1. α-Al2O3, oxygen self-interstitial complexed with a substitutional lanthanum impurity at the aluminum site (O_i–La_Al), q = -1, S = 1/2, approximately C1 symmetry: DD-PBE0 on HSE06 geometries (remark: this charge is never the stable one) net spin on all the Al atoms -0.03 electrons, net spin on all the La atoms 0.00 electrons, net spin on all the O atoms 1.02 electrons